Simulation summary

An In atom (bonded to 3 O at 2.04 to 2.13 Å and 1 N at 2.31 Å; bonded to the added N; 5.9 Å into the amorphous InGa3Zn2O8 from the other interface) at an O vacancy with added N (charge +1; 6.7 Å into the amorphous InGa3Zn2O8 from the interface) in a stack of amorphous HfO2 on amorphous InGa3Zn2O8 was studied in HSE (remark: one small model of the interface; includes a wider rearrangement of the stack), where its ground-state In partial charge from intrinsic atomic orbitals equals 1.20 e.